α-cristobalite SiO$_2$(101) surface with 4.9 single silanol groups/nm², reaction O-GaMe2* + NH2 → O-GaMe(CH2)* + NH3 (hydrogen abstraction by a radical; following O-H* + GaMe3 → O-GaMe2* + CH4; the grafted Ga is bonded to one O and one OH of the surface), calculated in a cell of 1.63 square nanometers; rev-vdW-DF2//r²SCAN+rVV10 (remark: not checked against measurements; a lower path may exist; depends by tenths of an eV on whether the radical is hydrogen-bonded; depends on whether the radical takes a hydrogen bond); activation barrier (from the adsorbed state): 0.49 eV; transition-state energy (relative to the separated reactants): -0.03 eV; reverse barrier (from the adsorbed products): 0.93 eV; overall barrier (largest rise from any state to a later one, desorption included): 0.64 eV
Si(100)-(2×1) with mixed OH/H termination, one OH and one H on every dimer, all OH on a common side of the row, etch step (*Si)2(*SiH)Si(OH) + HCl(g) → (*Si)2SiCl(OH) + *SiH2 (HCl breaking the Si-Si dimer bond), simulation cell with a 1.18 nm² cross-section parallel to the surface; rev-vdW-DF2//r²SCAN+rVV10 (remark: r2SCAN+rVV10 missed its lab check on barriers); activation barrier (from the adsorbed state): 0.96 eV; transition-state energy (relative to the separated reactants): 0.45 eV; reverse barrier: 1.31 eV